First-principles data

vapor-phase ligand metathesis of B(CH3)3 with GeH4 giving BH(CH3)2 and GeH3CH3 by CCSD(T)//ωB97X-D3(BJ) (remark: not checked against measurements; its basis overbinds saddles with such heavy atoms, so the barrier is probably too low) → activation enthalpy at 298 K (from separated reactants, singlet path) 136.4 kJ/mol
the gas-phase protolysis TaI5 + PH3 → Ta(PH2)I4 + HI by CCSD(T)//ωB97X-D3(BJ) (remark: the same calculation in ωB97M-V missed its lab check on activation energies; the saddle lies below the separated products; its basis overbinds saddles with such heavy atoms, so the barrier is probably too low) → activation enthalpy at 298 K (from separated reactants, singlet path) 63.3 kJ/mol
protolytic cleavage of a ligand from TiI4 by CH3C(O)OH yielding Ti(CH3C(O)O)I3 and HI in the gas phase by r²SCAN-D4//ωB97X-D3(BJ) (remark: the same calculation in ωB97M-V missed its lab check on activation energies) → activation enthalpy at 298 K (from separated reactants, singlet path) 14.2 kJ/mol
the gas-phase protolysis Mo(CH2CHCH2)Cp(CO)2 + (CH3)2NNH2 → Mo(CH3N(CH3)NH)Cp(CO)2 + CH3CHCH2 by PBE0-D3(BJ)//ωB97X-D3(BJ) (remark: the same calculation in ωB97M-V missed its lab check on activation energies) → activation enthalpy at 298 K (from separated reactants, singlet path) 106.8 kJ/mol
protolytic cleavage of a ligand from PtF6 by HN(CH3)2 yielding Pt(N(CH3)2)F5 and HF in the gas phase by ωB97M-V//ωB97X-D3(BJ) (remark: this method missed its lab check on activation energies; strong spin-orbit coupling is left out) → activation enthalpy at 298 K (from separated reactants, triplet path) -136.9 kJ/mol
reaction of RhCl3F3 with HCl to form RhCl4F2 and HF in the gas phase by CCSD(T)//ωB97X-D3(BJ) (remark: the same calculation in ωB97M-V missed its lab check on activation energies; a large T1 diagnostic; a ground state's spin is unsure; a species has a lower, rearranged form; its basis overbinds saddles with such heavy atoms, so the barrier is probably too low) → activation enthalpy at 298 K (from separated reactants, quartet path) -13.6 kJ/mol
gas-phase protolysis Ta((CH3)3CN)(N(CH3)2)3 + CH3OH → Ta((CH3)3CN)(N(CH3)2)2(CH3O) + HN(CH3)2 by ωB97M-V//ωB97X-D3(BJ) (remark: this method missed its lab check on activation energies) → activation enthalpy at 298 K (from separated reactants, singlet path) -25.3 kJ/mol
protolytic cleavage of a ligand from RhF6 by HN(CH3)2 yielding Rh(N(CH3)2)F5 and HF in the gas phase by r²SCAN-D4//ωB97X-D3(BJ) (remark: the same calculation in ωB97M-V missed its lab check on activation energies; spin-contaminated) → activation enthalpy at 298 K (from separated reactants, doublet path) -58.2 kJ/mol
the gas-phase protolysis MoO2(NH2)Cl + NH3 → MoO2(NH2)2 + HCl by ωB97M-V//ωB97X-D3(BJ) (remark: this method missed its lab check on activation energies; the saddle lies below the separated products) → activation enthalpy at 298 K (from separated reactants, singlet path) 53.9 kJ/mol
gas-phase oxidative addition MoCp2 + GeH4 → MoH(GeH3)Cp2 by PBE0-D3(BJ)//ωB97X-D3(BJ) (remark: the same calculation in ωB97M-V missed its lab check on activation energies; spin-contaminated) → activation enthalpy at 298 K (from separated reactants, singlet path) 24.8 kJ/mol
reaction of Rh(CH2CHCH2)3 with HBr to form Rh(CH2CHCH2)2Br and CH3CHCH2 in the gas phase by PBE0-D3(BJ)//ωB97X-D3(BJ) (remark: the same calculation in ωB97M-V missed its lab check on activation energies) → activation enthalpy at 298 K (from separated reactants, singlet path) 8.3 kJ/mol
reaction of MoO(CH3O)2Cl2 with CH3OH to form MoO(CH3O)3Cl and HCl in the gas phase by PBE0-D3(BJ)//ωB97X-D3(BJ) (remark: the same calculation in ωB97M-V missed its lab check on activation energies; the saddle lies below the separated products) → activation enthalpy at 298 K (from separated reactants, singlet path) -5.3 kJ/mol